Computed values

CdMg$_{4}$O$_{6}$Zn (C2, #5), uniaxially strained by +2% along [010]; PBEsol; hole mass (harmonic mean over directions): 0.928 m_e; energy relative to the unstrained cell: 2.699 meV/atom; uniaxial stress, positive in tension: 4.466 GPa
InSe (C2/m, #12); HSE06+D3; hole mass (harmonic mean over directions): 0.397 m_e; vs expt.: InSe (hexagonal): hole mass = 0.5 m_e (in the basal plane)